Computed values

Formula	Case	Method	Remark	Result
Si occupying one C site near the interface between (11-20)-oriented 4H-SiC and its SiO2 overlayer	3.8 Å into the 4H-SiC from interface 1, at a site bonded to 4 Si, Fermi level at the VBM of 4H-SiC, against Si and graphite	r²SCAN	one site in one model; not checked against measurements	formation energy (charge +2) 4.62 eV; formation energy (charge +1) 4.34 eV; formation energy (charge 0) 4.40 eV
grain boundary diffusion of Mo along the Σ5 (210)[001] symmetric tilt grain boundary in fcc Ir	-	r²SCAN	this method missed its lab check	migration barrier of the pair of substitutional Mo and a vacancy on Ir sites (along [001]) 1.67 eV; migration barrier of the pair of substitutional Mo and a vacancy on Ir sites (along [1-20]) 2.04 eV; migration barrier of the Mo interstitial or interstitialcy (along [001]) 1.49 eV; migration barrier of the Mo interstitial or interstitialcy (along [1-20]) 1.82 eV
β-gallium oxide	vacancy–H defect pair (V(Ga)–H(i)), Ga site with 4 O ligands, mean bond length 1.84 Å, net spin moment 1 μB when the charge is +1 and 2 μB when it is 0, metastable geometry at charge +1	DD-r2SCAN	may be a broken-symmetry spin state; one charge is never the lowest (negative U); the spin is unsure; the carrier's state changes on the way, so the curve is extrapolated; such barriers missed their lab check, and real ones can be far lower	Marcus capture barrier (electron capture at charge +1) 1.03 eV
amorphous In-Ga-Zn-O (In:Ga:Zn = 1:3:2)	O atom (bonded to 1 In, 1 Ga and 2 Zn; 2.33 Å from the defect) at interstitial H (charge -1; as H on metal; nearest metals In at 1.9 Å, Ga at 1.9 Å, Zn at 2.0 Å, Ga at 3.1 Å and Ga at 3.3 Å)	r²SCAN	such values missed their lab check; a learned potential made the glass; usually not the lowest form at this charge	quadrupole coupling C_Q of ¹⁷O -1.35 MHz; field-gradient asymmetry η 0.71